Calculated properties

crystal  symmetry  case  method  remark  result
reaction Ni(CH2CHCH2)(Cp)* → Ni(Cp)* + CH2CHCH2* on Al/Ni-terminated NiAl(110) precovered with 12.8 Al per nm²  -  surface cell area 0.94 nm²  harmonic transition-state theory on optB88-vdW//rev-vdW-DF2  the same calculation in rev-vdW-DF2 missed its lab check on clean surfaces' barriers; the surface itself rearranges; the barrier may be far too high, as the path may not begin at the reactant's lowest pose; may be too fast, as any rise to the separated fragments isn't counted  log₁₀ of the forward rate constant k_f (s⁻¹) at 200 °C -3.0; log₁₀ of the forward rate constant k_f (s⁻¹) at 300 °C -0.1; log₁₀ of the forward rate constant k_f (s⁻¹) at 400 °C 1.9
C_O with added H near the a-Al₂O₃/a-InGaZnO₄ interface  -  depth in a-InGaZnO₄ = 1.2 Å, relative to interface 1  r2SCAN  one site in one model; shallow levels aren't counted; the passivant doesn't stay bonded at the defect; includes a wider rearrangement of the stack; its depth differs with its charge  stable charge state at the VBM of amorphous InGaZnO₄ 7 e; defect charge state with the Fermi level at the conduction band edge of amorphous InGaZnO₄ 5 e
zinc-blende GaAs  F4̄3m, cubic  complex formed by a substitutional S impurity at the As site and a substitutional Si impurity at the Ga site, charge 0, atom: Si with 3 As at 2.44 to 2.45 Å and 1 S at 3.10 Å, part of the defect  HSE06 ΔSCF on r²SCAN geometries  such values missed their lab check; one k-point can split like atoms by about 0.3 eV; the frozen core may make Si's shifts 10 to 20% too large  Si 2p binding energy minus that of silicon substituting for gallium in charge state +1 -1.72 eV
the aqueous cleavage of the Ga-N bond of GaF2(H2O)-NHGa(OH)2(H2O) (a cluster model of GaN) by acid hydrolysis with H3O⁺  -  3 further explicit waters, etchant at 1 mol/L, hydrolysis  LC-ωPBE-D3(BJ)/SMD//B3LYP-D4  this method missed its lab check; the metal has fewer neighbors than in many solids, so may react far more easily than its film; the metal may hold too few waters; ωB97M-V's barriers on metals are below measured ones; forms with a further bridge, which can be much lower, were left out  largest free energy barrier at 25 °C measured from the reactants or any preceding minimum 77.3 kJ mol⁻¹; log10 of the reaction rate per bond in 1/s from the Eyring equation at 25 °C with 1 M etchant -0.8
gaseous (SiMeCl2)2  -  name: 1,1,2,2-tetrachloro-1,2-dimethyldisilane  G0W0@ωB97X-D3(BJ)//ωB97X-D3(BJ)  -  ionisation energy of occupied level 7, counted from the highest, degenerate levels grouped 13.9 eV; ionisation energy of occupied level 8, counted from the highest, degenerate levels grouped 15.0 eV; ionisation energy of occupied level 9, counted from the highest, degenerate levels grouped 15.2 eV; ionisation energy of occupied level 10, counted from the highest, degenerate levels grouped 16.6 eV; ionisation energy of occupied level 11, counted from the highest, degenerate levels grouped 18.0 eV
bare m-HfO₂(001) surface  -  F atom (bonded to S; one of 5 alike) of intact adsorbed SF6, θ = 0.95 nm⁻²  r²SCAN ΔSCF on r²SCAN+rVV10 geometries  not checked against measurements; the surface is metastable, as it has a lower form; less sure, as electrons probably drifted into a level that the hole pulls down  F 1s core-level shift (CLS) from the line of F bound to S in gas-phase SF₆ -0.34 eV; F 1s core-level shift minus its initial-state part, relative to F bonded to S in gas-phase SF₆ -1.38 eV
tetragonal Al₂SbAs  P4̄m2, tetragonal  substitutional Sn impurity at the Sb site, atomically ordered alloy  DD-RSH-CAM  -  distance between Sn and its nearest neighbor Al in the +1 charge state 2.62 Å; Sn displacement from the ideal lattice site, charge state +1 0.22 Å; distance between Sn and its nearest neighbor Al in the 0 charge state 2.61 Å; Sn displacement from the ideal lattice site, charge state 0 0.09 Å
tetragonal ZrSiO₄  I4₁/amd, tetragonal  complex formed by an O monovacancy and an O monovacancy, charge -1, spin 1/2, about C2 symmetry, nucleus: O with 1 Si at 1.62 Å and 2 Zr at 2.12 to 2.32 Å, 2.32 Å from the atom with the most spin, mean of 2 alike  DD-PBE0 on HSE06 geometries  this charge is never the stable one  isotropic hyperfine parameter a for ¹⁷O -1.65 MHz; axial component of the ¹⁷O hyperfine tensor, (A∥ − A_iso)/2 -1.40 MHz; ¹⁷O quadrupole coupling constant -2.89 MHz; local spin population from Voronoi analysis 0.017 electrons